Calculated properties

Formula & System & Method & Remark & Sliding barrier (out of AbBcA CbBaC stacking) [meV per unit cell] & Sliding barrier per area (out of AbBcA CbBaC stacking) [meV/Å²] & Sliding barrier (out of AbBcA BaAcB stacking) [meV per unit cell] \\
\hline
bilayer of α-In2Se3-type In2Te3 (fourfold side down) sliding from AbBcA BaAcB to AbBcA CbBaC stacking & stacking listed bottom to top, anions in uppercase & DFT-LDA & not checked against measurements; rough, as the gap is nearly or fully closed; a layer's own planes slip at some shifts, so it may keep its form only by symmetry; a change to the β form may be easier than sliding & 35.92 & 2.281 & 28.35 \\